[r2SCAN] monoclinic NiZn (C2/m): ΔEf = -0.19 eV/atom